Computed values

According to DFT-HSE06, a Si atom (bonded to 1 H at 1.50 Å and 3 Si at 2.32 to 2.36 Å; 4.6 Å from the defect's centre; 0.9 Å into the Si from the interface) at interstitial H (charge +1; 1.3 Å into the Si from the interface) in a stack of Si4O5N2 on Si(001) (remark: one small model of the interface) has a net charge on Si from ground-state IAO population analysis of -0.01 e. According to DFT-HSE06, a Si atom (bonded to 3 Si at 2.31 to 2.33 Å and 1 Sb at 2.54 Å; bonded to the added Sb; 2.1 Å into the Si from the Si/SiO2 interface at the channel's upper face) at a Si dangling bond (backed by two Si and one O) with Sb in place of the Si (charge 0; 0.3 Å into the Si from the Si/SiO2 interface at the channel's upper face) in a stack of HfO2 on SiO2/Si(001) (remark: one small model of the interface) has a net charge on Si from ground-state IAO population analysis of -0.16 e. At the DFT-HSE06 level, a Si atom (bonded to 3 O at 1.60 to 1.61 Å and 1 N at 1.73 Å; bonded to the added O; 0.8 Å into the amorphous SiO2 from the interface) at an N dangling bond (backed by two Si) with O in place of the N (charge 0; 0.1 Å into the amorphous SiO2 from the interface) in a stack of nitrided SiO2 film on the Si(110) substrate (remark: one small model of the interface) shows a net charge on Si from ground-state IAO population analysis of 1.73 e. According to DFT-HSE06, a Si atom (bonded to 2 Si at 2.35 to 2.37 Å and 1 Ge at 2.42 Å; 0.0 Å from the defect's centre; 0.6 Å into the Si0.75Ge0.25 from the interface) at a Si dangling bond (backed by two Si and one Ge) (charge -1; 0.6 Å into the Si0.75Ge0.25 from the interface) in a stack of nitrided SiO2 on Si0.75Ge0.25(110) pseudomorphically strained to Si (remark: one small model of the interface) has a net charge on Si from ground-state IAO population analysis of -0.29 e. According to DFT-HSE06, a Si atom (bonded to 3 C at 1.94 to 1.96 Å and 1 Si at 2.59 Å; 1.6 Å from the defect's centre; 0.5 Å into the 4H-SiC from the interface at the Si face (0001) of 4H-SiC) at an O vacancy with added F (charge -1; 0.8 Å into the amorphous SiO2 from the interface at the Si face (0001) of 4H-SiC) in a stack of SiO2/4H-SiC structure with polar interfaces (remark: one small model of the interface; the passivant doesn't stay bonded at the defect) has a net charge on Si from ground-state IAO population analysis of 0.79 e. At the DFT-HSE06 level, a Si atom (bonded to 2 O at 1.63 to 1.64 Å and 2 Si at 2.32 to 2.37 Å; 4.4 Å from the defect's centre; 0.5 Å into the Si from the Si/SiO2 interface at the channel's upper face) at interstitial H (charge +1; 1.0 Å into the amorphous SiO2 from the Si/SiO2 interface at the channel's upper face) in a stack of ZrO2 on SiO2/Si(001) (remark: one small model of the interface) shows a net charge on Si from ground-state IAO population analysis of 1.07 e. At the DFT-HSE06 level, a Si atom (bonded to 2 Si at 2.35 to 2.41 Å and 1 Ge at 2.40 Å; 2.1 Å from the defect's centre; 6.2 Å into the Si0.5Ge0.5 from the interface) at a Ge vacancy (charge -1; spin moment 1 μB; 4.9 Å into the Si0.5Ge0.5 from the interface) in a stack of coherent epitaxial Si0.5Ge0.5 film on Si(001) (remark: one small model of the interface) shows a net charge on Si from ground-state IAO population analysis of -0.10 e. According to DFT-HSE06, a Si atom (bonded to 1 H at 1.68 Å, 3 Si at 2.33 to 2.34 Å and 1 Ge at 2.57 Å; bonded to the added H; 7.8 Å into the Si0.75Ge0.25 from the other interface) at interstitial H (charge -1; 7.8 Å into the Si0.75Ge0.25 from the interface) in a stack of coherent epitaxial Si0.75Ge0.25 film on Si(001) (remark: one small model of the interface) has a net charge on Si from ground-state IAO population analysis of 0.09 e.